Simulation summary

r²SCAN on HSE06 geometries predicts that a Ga dopant on a Mg site (GaMg) in magnesia (charge 0, spin 1/2, about Oh symmetry, nucleus: Mg with 6 O at 2.10 to 2.11 Å, 5.16 Å from the atom with the most spin, mean of 24 alike) (remark: this charge is never the stable one; the isotropic part lacks core polarization) has an isotropic HFCC of magnesium-25 of -0.63 MHz and an axial component b of the ²⁵Mg hyperfine tensor (A_∥ = A_iso + 2b) of -0.03 MHz.